DFT results

[PBEsol] monoclinic Ba2SiS4 in No. 11, neutral silicon vacancy, 28-atom supercell, elemental reference states: E_form = 4.5 eV
[AM05] BaSr3Bi2S in I4mm: m_h* (harmonic average over directions) = 0.191 m_0, largest normal-mode wavenumber at the simulation cell's Brillouin-zone center = 325.3 1/cm
[SG4] trigonal Ni3Au2CuSn6 in No. 164, (10-10) slab, t_film = 10.6 Å (remark: doubtful: it includes the strain energy of another functional's geometry): surface energy σ = 1.1 J/m2
[LDA] monoclinic Mg2La3In in No. 12, indium-site mercury, site fraction 1/4: density of states N(E) averaged over approximately E_F ± 0.4 eV = 1.032 states/eV per atom